First-principles data

[r2SCAN] AlNiPd₄Pt₈(117) (Amm2) (remark: on the second side of (117), O next to Al, H to Pt): H₂O dissociation barrier relative to the adsorbed molecule at the r2SCAN level = 0.48 eV, r2SCAN TS energy for H₂O dissociation relative to the gas-phase molecule and clean surface = -0.21 eV, final-state energy for H₂O dissociation onto adjacent sites (r2SCAN) = -0.78 eV
[r2SCAN] TiTaAuN (P63mc), (0001) surface (remark: on the Ta side of (0001), next to Ta): H₂O dissociation barrier relative to the adsorbed molecule at the r2SCAN level = 0.40 eV, final-state energy for H₂O dissociation onto adjacent sites (r2SCAN) = -1.93 eV, r2SCAN TS energy for H₂O dissociation relative to the gas-phase molecule and clean surface = -0.39 eV